{"formula": "Langmuir–Hinshelwood step WCl₆* + Si(CH₃)₃* → WCl₅* + SiCl(CH₃)₃* on W(110)", "xc": "RPBE//rev-vdW-DF2", "remark": "this method puts whole depositions too far uphill", "reaction energy at infinite separation of the adsorbed species [eV]": -2.28}
{"formula": "amorphous Al2O3 with 7.2 OH per nm²", "case": "reaction O-H* + Mo(MeCp)(CO)2(NO) → O-Mo(CO)2(NO)* + MeCpH (Mo(MeCp)(CO)2(NO) = dicarbonyl(methylcyclopentadienyl)(nitrosyl)molybdenum) at a full inhibitor layer of bis(dimethylamino)dimethylsilane (bound by SiMe2(NMe2)2 + H* → SiC4H12N* + C2H7N; 1.8 per nm²), 1.11 nm² cell", "xc": "ωB97M-V//r²SCAN+rVV10", "remark": "not checked against measurements; one patch of a glass that a learned potential made; the slab has a lower form", "ΔE_rxn (separated reactants → adsorbed products) [eV]": 1.56, "reaction energy from the separated reactants to the separated products [eV]": 1.27}
{"formula": "RhCl(PF₃)₂(ad) + SiCl₃(ad) → Rh(PF₃)₂(ad) + SiCl₄(ad) on RhSi(011) (MnP prototype, Si termination, b < a < c)", "xc": "rev-vdW-DF2", "remark": "this method puts whole depositions too far uphill", "reaction energy at infinite separation of the adsorbed species [eV]": 0.80}
{"formula": "surface reaction Mo(HCl)(NH₂)Cl₃(ads) → Mo(NH₂)Cl₃(ads) + HCl(ads) on Mo/N-terminated β-Mo₂N(001)", "xc": "RPBE//rev-vdW-DF2", "remark": "this method puts whole depositions too far uphill", "reaction energy at infinite separation of the adsorbed species [eV]": 0.02}